Calculated properties

| formula | method | remark | result |
|---|---|---|---|
| the reaction CHCHCHCHC* → CCHCHCHC* + H* on Ru(10-15) | harmonic transition-state theory on RPBE//rev-vdW-DF2 | - | lg(k_rev/s⁻¹) at 300 °C, site-normalised, unit coverages 5.8 |
| step in which adsorbed MoF6 and adsorbed Zn react to give adsorbed MoF5 and adsorbed ZnF on Mo(110) | harmonic transition-state theory on optB88-vdW//rev-vdW-DF2 | the same calculation in rev-vdW-DF2 missed its lab check on barriers; only an estimate, as no saddle converged; further bonds break past the saddle | lg(k_rev/s⁻¹) at 300 °C, site-normalised, unit coverages -3.4 |
| formation of Mo(OH)Cl2* and NH* from Mo(NH)(OH)Cl2* on the Mo/N-terminated (001) facet of β-phase Mo2N | harmonic transition-state theory on rev-vdW-DF2 | this method missed its lab check on barriers | lg(k_rev/s⁻¹) at 300 °C, site-normalised, unit coverages 3.8 |
| reaction between the adsorbates Ti(N(CH3)2)2Cl2 and AlI3 that leaves Ti(N(CH3)2)2Cl and AlClI3 bound to the aluminum-terminated (110) face of Al3Ti | harmonic transition-state theory on rev-vdW-DF2 | this method missed its lab check on barriers; a bond is so stretched that an adsorbate may be little more than its pieces; the program warned about an electronic state; only an estimate, as no saddle converged; further bonds break past the saddle | lg(k_rev/s⁻¹) at 300 °C, site-normalised, unit coverages 6.4 |
| reaction Al(CH3CH(CH2)CH3)3Cl* + Ti(CH3)Cl2* → Al(CH3CH(CH2)CH3)2Cl* + Ti(CH3CH(CH2)CH3)(CH3)Cl2* on Al-terminated γ-TiAl(110) | harmonic transition-state theory on RPBE//rev-vdW-DF2 | - | lg(k_rev/s⁻¹) at 300 °C, site-normalised, unit coverages 1.1 |
| surface reaction MoO2Br2* + SiH3* ⟶ MoO2Br* + SiH3Br* on the Si-terminated tetragonal MoSi2(112) slab | harmonic transition-state theory on r2SCAN+rVV10//rev-vdW-DF2 | the same calculation in rev-vdW-DF2 missed its lab check on barriers; the surface itself rearranges | lg(k_rev/s⁻¹) at 300 °C, site-normalised, unit coverages 2.5 |
| decomposition of *N2 to 2 *N over PtSi(011) with Si termination (axis convention b < a < c) | harmonic transition-state theory on r2SCAN+rVV10//rev-vdW-DF2 | the same calculation in rev-vdW-DF2 missed its lab check on barriers; the surface itself rearranges; a structure isn't fully relaxed; a lower minimum than the products' lies just after the saddle; a much lower path may exist | lg(k_rev/s⁻¹) at 300 °C, site-normalised, unit coverages -3.3 |
| SiHCl3* → SiCl3* + H* on Co/Si-terminated CoSi(100) | harmonic transition-state theory on optB88-vdW//rev-vdW-DF2 | the same calculation in rev-vdW-DF2 missed its lab check on barriers; it probably has a faster way to split; an earlier saddle may be higher; further bonds break past the saddle | lg(k_rev/s⁻¹) at 300 °C, site-normalised, unit coverages 7.6; log10 γ at 300 °C, γ = reaction probability per gas-surface collision 0.0 |